DFT results

Y2BiTe(11-20) surface in R-3m (film 10.9 angstroms in thickness) was studied in DFT (r2SCAN), where its surface energy per unit area equals 0.86 J/m2.

Within DFT (PBEsol), V2W7(10-10) surface in P-3m1 (film 15.2 angstroms in thickness) is found to have a surface energy per unit area of 3.74 J/m2.

CaSc2Zn9(100) surface in C2/m (film 8.5 angstroms in thickness) was studied in r2SCAN+D3(BJ), where its surface energy per unit area equals 1.56 J/m2.

In2Al(001) surface in C2/c (film 8.9 angstroms in thickness) was studied in PBEsol+D3(BJ) (remark: doubtful: it includes the strain energy of another functional's geometry), where its surface energy per unit area equals 0.91 J/m2.

Within MS-B86bl, Hf6PtP2(10-10) surface in P-62m (film 19.0 angstroms in thickness) (remark: doubtful: it includes the strain energy of another functional's geometry) is found to have a surface energy per unit area of 1.66 J/m2.

Within DFT (PBEsol), Ir3Ni(11-20) surface in P-6m2 (film 4.0 angstroms in thickness) is found to have a surface energy per unit area of 3.14 J/m2.

The (100) surface of Ti5WZn2 in I4/mmm (4.5 Å film) was studied in PET-MAD-S 1.6 (machine-learned potential), where its surface energy per unit area equals 2.10 J/m2.

Within MS-PBEl, the (110) surface of ZrIrCoZn in F-43m (10.8 Å film) (remark: doubtful: it includes the strain energy of another functional's geometry) is found to have a surface energy per unit area of 2.14 J/m2.

Within hybrid DFT (HSE06), the (11-20) surface of BaLa2Co in R3m (4.1 Å film) (remark: doubtful: it includes the strain energy of another functional's geometry) is found to have a surface energy per unit area of 0.42 J/m2.

Within LDA (VWN), TiWSi4(100) surface in C2/m (film 13.6 angstroms in thickness) (remark: doubtful: it includes the strain energy of another functional's geometry) is found to have a surface energy per unit area of 1.45 J/m2.

Co2Zn2Ga(100) surface in P4/mbm (film 5.9 angstroms in thickness) was studied in PET-OMat-S (machine-learned potential), where its surface energy per unit area equals 1.60 J/m2.

Within DFT (PBEsol), the (11-20) surface of ZrTi2Pt3Si3 in P3m1 (6.3 Å film) is found to have a surface energy per unit area of 2.24 J/m2.

Within PET-OMat-S (machine-learned potential), NiYb(010) surface in Pnma (film 7.8 angstroms in thickness) is found to have a surface energy per unit area of 1.30 J/m2.

K2NiO2(110) surface in I4/mmm (film 8.3 angstroms in thickness) was studied in HISS (remark: doubtful: it includes the strain energy of another functional's geometry), where its surface energy per unit area equals 0.20 J/m2.

InAlTe3(100) surface in P2_1/c (film 12.4 angstroms in thickness) was studied in PET-OMAD-S (machine-learned potential), where its surface energy per unit area equals 0.15 J/m2.

Al2AsSb(010) surface in R-3m (film 7.6 angstroms in thickness) was studied in DFT (r2SCAN), where its surface energy per unit area equals 0.58 J/m2.

Within DFT (r2SCAN), WMo2Co2(100) surface in I4mm (film 10.8 angstroms in thickness) is found to have a surface energy per unit area of 3.20 J/m2.

Rb4KF5(110) surface in I4/m (film 12.4 angstroms in thickness) was studied in HISS (remark: doubtful: it includes the strain energy of another functional's geometry), where its surface energy per unit area equals 0.27 J/m2.

Within PET-OMAD-S (machine-learned potential), Zr2TaSi2(100) surface in P4/mbm (film 17.1 angstroms in thickness) is found to have a surface energy per unit area of 2.53 J/m2.

Within WC, the (10-10) surface of La3Pd6Zn2Al in P-3m1 (14.7 Å film) (remark: doubtful: it includes the strain energy of another functional's geometry) is found to have a surface energy per unit area of 1.03 J/m2.

Within GAM, HgGeSb2(110) surface in I-42d (film 9.0 angstroms in thickness) is found to have a surface energy per unit area of 0.28 J/m2.

Within DFT (PBEsol), the (10-10) surface of Mo3Co3Al2 in R32 (4.0 Å film) is found to have a surface energy per unit area of 2.42 J/m2.

Pt3Pd2Zn4(11-20) surface in P-3m1 (film 8.5 angstroms in thickness) was studied in BLYP (remark: doubtful: it includes the strain energy of another functional's geometry), where its surface energy per unit area equals 0.91 J/m2.

Within PET-OMat-S (machine-learned potential), the (001) surface of monoclinic NiCo2Se4 in C2/m (15.8 Å film) is found to have a surface energy per unit area of 1.03 J/m2.